Computed values

| Compound | Case | Functional | Remark | Result |
|---|---|---|---|---|
| densified a-SiO2 | reaction Si-O + HF → Si-F + H-O of one molecule with one Si-O bond, one typical bond, r = 1.63 Å, θ(Si–O–Si) = 148°, nearest neighbors of attacked Si: 4 O, of leaving O: 2 Si | r2SCAN on r2SCAN+rVV10 geometries | barely checked against measurements; the glass is a bond-switching model; probably about 0.2 eV too low, to judge by coupled cluster on molecules | transition-state energy (relative to the free gas and the empty glass) 1.21 eV; activation barrier (from the molecule's lowest state beside the bond) 0.39 eV |
| a-Al2O3 (7.2 OH/nm²) | reaction MoCl5 → MoCl4* + Cl* at a full inhibitor layer of CF3C2H4SH (bound by CF3C2H4SH + OH* → C3H4SF3* + H2O; 2.7 per nm²), less one molecule per cell,, 1.11 nm² supercell | rev-vdW-DF2//r2SCAN+rVV10 | not checked against measurements; from a constrained structure, not a true saddle; one patch of a glass that a learned potential made; the slab has a lower form | transition-state energy (relative to the separated reactants) -0.35 eV; activation barrier (from the adsorbed state) 1.41 eV; shift of the transition-state energy by the inhibitor (inhibited less uninhibited surface, each at its best site) 1.06 eV |
| β-Si3N4(0001) surface terminated with 6.0 OH nm⁻² and 6.0 NH nm⁻² | reaction O-H* + HfCl4 → O-HfCl3* + HCl, 1.50 nm² supercell | optB88-vdW//r2SCAN+rVV10 | r2SCAN+rVV10 missed its lab check on barriers; a lower path may exist; the slab has a lower form | transition-state energy (relative to the separated reactants) 0.07 eV |
| bare Ru(0001) | reaction Ru(chd)(CO)3 → Ru(chd)(CO)2* + CO* (Ru(chd)(CO)3 = tricarbonyl(1,3-cyclohexadiene)ruthenium) at a full inhibitor layer of butanethiol (bound by BuSH → C4H9S* + ½ H2; 5.7 per nm²), 1.57 nm² cell | optB88-vdW//r2SCAN+rVV10 | not checked against measurements; from a constrained structure, not a true saddle; the inhibitors move aside, over an unknown barrier; the top may be a constrained point on the way into the layer | transition-state energy (relative to the separated reactants) 3.04 eV; shift of the transition-state energy by the inhibitor (inhibited less uninhibited surface, each at its best site) 6.27 eV |
| bare (100) face of TiN | reaction Mo(C6H6)2 → C12H11Mo* + H* (by C-H scission, on the surface's metal atoms) at a full inhibitor layer of acetylacetone (enol) (bound by Hacac → C5H7O2* + ½ H2; 3.4 per nm²), 1.78 nm² supercell | optB88-vdW//r2SCAN+rVV10 | not checked against measurements; a structure isn't fully relaxed; from a constrained structure, not a true saddle | transition-state energy (relative to the separated reactants) 4.62 eV; shift of the transition-state energy by the inhibitor (inhibited less uninhibited surface, each at its best site) 4.31 eV |
| CH2-bridged OSG (SiCOH) with CH2 at 25% of the bridging sites (modeled as Si32C16O48H32) | reaction Si-O + HCl → Si-Cl + H-O of one molecule with one Si-O bond, at one Si–O–Si linkage of 134°, 1.63 Å breaking bond selected for a low-energy saddle point, target Si bonded to 2 O and 2 C, leaving O to 2 Si | rev-vdW-DF2 on r2SCAN+rVV10 geometries | barely checked against measurements; the glass is a bond-switching model; probably about 0.2 eV too low, to judge by coupled cluster on molecules; the attacked bond doesn't fully break | transition-state energy (relative to the free gas and the empty glass) 0.90 eV; activation barrier (from the molecule's lowest state beside the bond) 1.35 eV |
| bare W(110) | reaction Ru(EtCp)(dmpd) → Ru(dmpd)* + EtCp* (Ru(EtCp)(dmpd) = (2,4-dimethylpentadienyl)(ethylcyclopentadienyl)ruthenium), 1.13 nm² cell | rev-vdW-DF2//r2SCAN+rVV10 | r2SCAN+rVV10 missed its lab check on barriers; a higher saddle may lie on the way; crowded by its periodic images; the saddle may be that of another motion | transition-state energy (relative to the separated reactants) -2.80 eV |
| bare Mo(110) | reaction Mo(PhEt)2 → C16H19Mo* + H* (by C-H scission; Mo(PhEt)2 = bis(ethylbenzene)molybdenum) at a full inhibitor layer of aniline (bound by aniline → C6H6N* + ½ H2; 2.6 per nm²), 1.54 nm² cell | r2SCAN+rVV10 | not checked against measurements; a spectator ligand has slipped on or left its metal; a structure isn't fully relaxed; an unconfirmed saddle; the inhibitors move aside, over an unknown barrier | transition-state energy (relative to the separated reactants) 1.88 eV; shift of the transition-state energy by the inhibitor (inhibited less uninhibited surface, each at its best site) 5.41 eV |
| a-TiO2 (4.1 OH/nm²) | reaction [C4H9O3P]H* + Ru(EtCp)2 → [C4H9O3P]Ru(EtCp)* + EtCpH (Ru(EtCp)2 = bis(ethylcyclopentadienyl)ruthenium) at a full inhibitor layer of butylphosphonic acid (bound by BuPO3H2 + OH* → PC4H10O3* + H2O; 3.4 per nm²), 1.46 nm² supercell | optB88-vdW//r2SCAN+rVV10 | not checked against measurements; one patch of a glass that a learned potential made | transition-state energy (relative to the separated reactants) 1.47 eV; activation barrier (from the adsorbed state) 2.65 eV; reaction energy (from the separated reactants to the adsorbed products) 0.00 eV; reaction energy (from the separated reactants to the separated products) 1.48 eV |
| clean copper (111) surface | reaction HfCl4 → HfCl3* + Cl* at a full inhibitor layer of 2,2,6,6-tetramethyl-3,5-heptanedione (enol) (bound by Hthd → C11H19O2* + ½ H2; 1.3 per nm²), 1.48 nm² supercell | rev-vdW-DF2//r2SCAN+rVV10 | not checked against measurements; an unconfirmed saddle; includes a rearrangement of the surface; the inhibitors move aside, over an unknown barrier | transition-state energy (relative to the separated reactants) -2.22 eV; shift of the transition-state energy by the inhibitor (inhibited less uninhibited surface, each at its best site) -1.58 eV |
| a-HfO2 (6.7 OH/nm²) | reaction BCl3 → BCl2* + Cl*, 1.19 nm² supercell | HSE06-D3(BJ)//r2SCAN+rVV10 | r2SCAN+rVV10 missed its lab check on barriers; one patch of a glass that a learned potential made; other bonds change too | transition-state energy (relative to the separated reactants) -2.23 eV |
| clean C54-TiSi2(001) | reaction [C4H7O]* + Hf(NMe2)4 → NMe2* + [C4H7O]Hf(NMe2)3* (Hf(NMe2)4 = tetrakis(dimethylamido)hafnium) at a full inhibitor layer of butanal (bound by butanal → C4H7O* + H*; 3.8 per nm²), 1.57 nm² supercell | r2SCAN+rVV10 | not checked against measurements; from a constrained structure, not a true saddle; the slab has a lower form | transition-state energy (relative to the separated reactants) 0.59 eV; activation barrier (from the adsorbed state) 1.58 eV |